| Crystal | Case | Functional | Remark | Result |
|---|---|---|---|---|
| amorphous InGaZnO4 film surface with an areal OH density of 6.9/nm² | reaction O-[C3H9Si]* + Hf(NMe2)4 → O-Hf(NMe2)3* + [C3H9Si]NMe2 (Hf(NMe2)4 = tetrakis(dimethylamido)hafnium) at a full inhibitor layer of (dimethylamino)trimethylsilane (bound by SiMe3(NMe2) + H* → SiC3H9* + C2H7N; 3.4 per nm²), cell footprint 1.16 nm² | rev-vdW-DF2//r²SCAN+rVV10 | not checked against measurements; from a constrained structure, not a true saddle; one patch of a glass that a learned potential made; the slab has a lower form | transition-state energy relative to the separated reactants 2.20 eV; energy barrier with respect to the adsorbed state 2.76 eV |
| (101)-oriented α-cristobalite SiO2 with a single-silanol surface concentration of 4.9 × 10¹⁴ cm⁻² | surface Si atom (bonded to 3 O, and to F of the adsorbate; 1.8 Å below the adsorbate-free surface's top heavy atom) beside reacted PF5 (split into F4HOP (with OH from the slab, with no bond to the surface) and F (on Si)), surface coverage 0.61 nm⁻² | r²SCAN ΔSCF on r²SCAN+rVV10 geometries | its lab check passed, but had no case like this; other products may be lower | Si 2p3/2 binding energy (referenced to the vacuum level of the adsorbate-free surface, calibrated to one measured line) 109.07 eV; Si 2p3/2 relative binding energy (substrate line set to zero) 0.43 eV; initial-state contribution to the Si 2p3/2 core-level shift relative to the substrate peak 0.22 eV; final-state (screening) contribution to the Si 2p3/2 binding energy shift from the substrate line 0.21 eV |
| decomposition of surface-bound MoOCl4 to surface-bound MoCl4 and O on Mo(110) with 8.0 coadsorbed Cl atoms per nm² | 1.12 nm² of surface per periodic cell | rev-vdW-DF2 | this method missed its lab check on clean surfaces' barriers; the layer rearranges into a higher form than its reference, and a lower one may exist; it binds differently on the clean surface | transition-state energy relative to that on the clean surface, both referenced to the gas phase 5.05 eV |
| Ru(0001) surface carrying 23.8 adsorbed hydrogen atoms per nm², with no termination before adsorption | simulation cell with a 0.76 nm² cross-section parallel to the surface | r²SCAN+rVV10 | - | mean QTAIM (Bader) atomic charge in the starting surface, surface Ru subsequently bonded to 3 added H -0.06 e; q_Ru from Bader analysis, averaged over surface Ru with 3 bonded added H, after modification 0.21 e; average backbond length to Ru before the modification for surface Ru bound to 3 of the added H (intact backbonds only) 2.656 Å; mean interatomic distance along intact Ru–Ru back bonds in the modified surface, for surface Ru binding 3 added H 2.660 Å |
| fluorinated monoclinic HfO2(-111), with 18.3 F per nm² | one impact of a neutral 35 eV Ar atom, incident along the normal, on a line that passes 1.14 Å from F 1.0 Å above the top and 1.30 Å from Hf 0.5 Å below the top, slab at 0 K, at the moment of the greatest force on the projectile | r²SCAN molecular dynamics | one trajectory, not a mean | force acting on the projectile 21.6 eV/Å; internuclear distance between the projectile and the closest F atom 1.66 Å; projectile depth below the topmost host atom (negative if above) -1.80 Å; kinetic energy carried by the projectile 24.77 eV |
| otherwise unpassivated Si(001)-(2×1) | reaction Si2H5* → SiH2* + SiH3* (decomposition of an adsorbed fragment; the group's SiH3 moves to a surface Si atom that is three or more bonds from its site, and its Si atom bonds to a surface Si atom that is bonded to its site) at neighbouring atoms of two dimers in one row (Si-Si2H5 and Si-H), cell cross-section 2.36 nm² parallel to the surface | transition-state theory on RPBE//r²SCAN+rVV10 | r2SCAN+rVV10 missed its lab check on barriers; a bare dimer is flat rather than buckled in some state; a spin crossing wasn't calculated; an unconfirmed saddle | log10[k(400 °C)/s⁻¹] 4.6; log10[k(600 °C)/s⁻¹] 6.5; log10[k(800 °C)/s⁻¹] 7.7; log10[k(1000 °C)/s⁻¹] 8.5 |
| gas-phase dissociation TaCl3(OEt)⁺ → TaCl2(OEt)⁺ + Cl | - | ωB97M-V//ωB97X-D3(BJ) | not checked against measurements | ΔE_diss(0 K) 4.70 eV |